orthorhombic MgSiO3 perovskite was studied in an optimally tuned hybrid (PBE-based), where its theoretical lowest direct band gap minus fundamental band gap from the optimally tuned hybrid equals 0.08 eV, its tuned SR EXX fraction equals 34.1 % and its spread Ω of the Wannier function used in the optimal tuning equals 0.82 Å².
Within an optimally tuned hybrid (PBE-based, with a spin-orbit correction), Lu2Na2B2TeO10 (space group P21/c) is found to have a theoretical lowest direct band gap minus fundamental band gap from the optimally tuned hybrid of 0.06 eV.
Y4Ra3O9 (space group R32) was studied in an optimally tuned hybrid (PBE-based, with a spin-orbit correction), where its theoretical lowest direct band gap minus fundamental band gap from the optimally tuned hybrid equals 0.02 eV.
Al2CO (space group Pna21) was studied in an optimally tuned hybrid (PBE-based), where its theoretical lowest direct band gap minus fundamental band gap from the optimally tuned hybrid equals 0.50 eV, its tuned SR EXX fraction equals 26.8 % and its spread Ω of the Wannier function used in the optimal tuning equals 3.27 Å².
SnZn2SiP4 (space group I-4) was studied in an optimally tuned hybrid (PBE-based, with a spin-orbit correction), where its theoretical lowest direct band gap minus fundamental band gap from the optimally tuned hybrid equals 0.24 eV.
NbBO4 (space group I41/amd) was studied in an optimally tuned hybrid (PBE-based, with a spin-orbit correction), where its theoretical lowest direct band gap minus fundamental band gap from the optimally tuned hybrid equals 0.04 eV.
Within an optimally tuned hybrid (PBE-based, with a spin-orbit correction), Nb2CaO4 (space group Pbcm) is found to have a theoretical lowest direct band gap minus fundamental band gap from the optimally tuned hybrid of 0.23 eV.
SmAgO2 (space group R-3m) was studied in an optimally tuned hybrid (PBE-based) (remark: 4f levels left out), where its theoretical lowest direct band gap minus fundamental band gap from the optimally tuned hybrid equals 0.36 eV, its tuned SR EXX fraction equals 23.7 % and its spread Ω of the Wannier function used in the optimal tuning equals 1.29 Å².
Within an optimally tuned hybrid (PBE-based, with a spin-orbit correction), ZnAs (space group Pbca) is found to have a theoretical lowest direct band gap minus fundamental band gap from the optimally tuned hybrid of 0.45 eV.
CdCu2SiTeSe3 (space group Cm) was studied in an optimally tuned hybrid (PBE-based, with a spin-orbit correction), where its theoretical lowest direct band gap minus fundamental band gap from the optimally tuned hybrid equals 0.00 eV.
Within an optimally tuned hybrid (PBE-based, with a spin-orbit correction), SnS2 (space group Fd-3m) is found to have a theoretical lowest direct band gap minus fundamental band gap from the optimally tuned hybrid of 0.12 eV.
Rb2Cd(CO3)2 (space group R-3m) was studied in an optimally tuned hybrid (PBE-based, with a spin-orbit correction), where its theoretical lowest direct band gap minus fundamental band gap from the optimally tuned hybrid equals 0.00 eV.
BaWN3 (space group P21/c) was studied in an optimally tuned hybrid (PBE-based, with a spin-orbit correction), where its theoretical lowest direct band gap minus fundamental band gap from the optimally tuned hybrid equals 0.04 eV.
olivine-type Mg2SiS4 was studied in an optimally tuned hybrid (PBE-based), where its theoretical lowest direct band gap minus fundamental band gap from the optimally tuned hybrid equals 0.00 eV, its tuned SR EXX fraction equals 35.4 % and its spread Ω of the Wannier function used in the optimal tuning equals 1.92 Å².
Pt2CsS3 (space group R-3m) was studied in an optimally tuned hybrid (PBE-based, with a spin-orbit correction), where its theoretical lowest direct band gap minus fundamental band gap from the optimally tuned hybrid equals 0.00 eV.
Within an optimally tuned hybrid (PBE-based, with a spin-orbit correction), ZrCa4N4 (space group P-1) is found to have a theoretical lowest direct band gap minus fundamental band gap from the optimally tuned hybrid of 0.08 eV.
Within an optimally tuned hybrid (PBE-based, with a spin-orbit correction), cubic In5AgS8 is found to have a theoretical lowest direct band gap minus fundamental band gap from the optimally tuned hybrid of 0.05 eV.
Within an optimally tuned hybrid (PBE-based, with a spin-orbit correction), ordered In1.5Ga0.5O3 (space group R-3) is found to have a theoretical lowest direct band gap minus fundamental band gap from the optimally tuned hybrid of 0.07 eV.
Within an optimally tuned hybrid (PBE-based, with a spin-orbit correction), Ba2Sn3O8 (space group C2/m) is found to have a theoretical lowest direct band gap minus fundamental band gap from the optimally tuned hybrid of 0.53 eV.
brownmillerite-type In2Sr2O5 was studied in an optimally tuned hybrid (PBE-based, with a spin-orbit correction), where its theoretical lowest direct band gap minus fundamental band gap from the optimally tuned hybrid equals 0.00 eV.
Within an optimally tuned hybrid (PBE-based, with a spin-orbit correction), Be2Ge2As3P (space group C2) is found to have a theoretical lowest direct band gap minus fundamental band gap from the optimally tuned hybrid of 0.39 eV.
Within an optimally tuned hybrid (PBE-based), Al2MgO4 spinel is found to have a theoretical lowest direct band gap minus fundamental band gap from the optimally tuned hybrid of 0.01 eV, a tuned SR EXX fraction of 36.0 % and a spread Ω of the Wannier function used in the optimal tuning of 0.86 Å².
Within an optimally tuned hybrid (PBE-based, with a spin-orbit correction), AlGa2InO6 (space group Pna21) is found to have a theoretical lowest direct band gap minus fundamental band gap from the optimally tuned hybrid of 0.00 eV.
clinoenstatite-type MgGeO3 was studied in an optimally tuned hybrid (PBE-based, with a spin-orbit correction), where its theoretical lowest direct band gap minus fundamental band gap from the optimally tuned hybrid equals 0.13 eV.
Within an optimally tuned hybrid (PBE-based, with a spin-orbit correction), CdSiP2 (space group I-42d) is found to have a theoretical lowest direct band gap minus fundamental band gap from the optimally tuned hybrid of 0.00 eV.
Within an optimally tuned hybrid (PBE-based, with a spin-orbit correction), ZnGeAsP (space group I212121) is found to have a theoretical lowest direct band gap minus fundamental band gap from the optimally tuned hybrid of 0.05 eV.
Within an optimally tuned hybrid (PBE-based, with a spin-orbit correction), MgBeTe2 (space group I-42d) is found to have a theoretical lowest direct band gap minus fundamental band gap from the optimally tuned hybrid of 0.00 eV.
Within an optimally tuned hybrid (PBE-based, with a spin-orbit correction), orthorhombic-I ZrO2 (space group Pbca) is found to have a theoretical lowest direct band gap minus fundamental band gap from the optimally tuned hybrid of 0.13 eV.
Within an optimally tuned hybrid (PBE-based, with a spin-orbit correction), ordered CdSe0.5S0.5 (space group I-42d) is found to have a theoretical lowest direct band gap minus fundamental band gap from the optimally tuned hybrid of 0.00 eV.
Mg2Ge3O8 (space group C2/m) was studied in an optimally tuned hybrid (PBE-based, with a spin-orbit correction), where its theoretical lowest direct band gap minus fundamental band gap from the optimally tuned hybrid equals 0.27 eV.
Within an optimally tuned hybrid (PBE-based, with a spin-orbit correction), GaScZnO4 (space group R3m) is found to have a theoretical lowest direct band gap minus fundamental band gap from the optimally tuned hybrid of 0.00 eV.
Within an optimally tuned hybrid (PBE-based, with a spin-orbit correction), Cd2Si2AsP3 (space group C2) is found to have a theoretical lowest direct band gap minus fundamental band gap from the optimally tuned hybrid of 0.00 eV.